Crystal; Space group; Case; Method; Result
rhombohedral Tc3CaBa4O12; #166; double counting: following, kelvin: 600; PBEsol+DMFT at 600 K; magnetic-ion contribution to the states at the poorer edge of the DMFT gap (0 if there is no gap or a wide band sets it) 0.0 %
tetragonal MnRb2Cl4; #139; double counting: following, kelvin: 600; PBEsol+DMFT at 600 K; "magnetic-ion contribution to the states at the poorer edge of the DMFT gap (0 if there is no gap or a wide band sets it) 0.0 %; average long-lived magnetic moment of the Mn atoms from DMFT 4.9 μ_B"
tetragonal CrMnGeO6; #102; double counting: following, kelvin: 600; PBEsol+DMFT at 600 K with no U on the anions; magnetic-ion contribution to the states at the poorer edge of the DMFT gap (0 if there is no gap or a wide band sets it) 0.0 %
heazlewoodite-type Ni3Se2; -; double counting: fixed, kelvin: 600; PBEsol+DMFT at 600 K with a fixed double counting; magnetic-ion contribution to the states at the poorer edge of the DMFT gap (0 if there is no gap or a wide band sets it) 0.0 %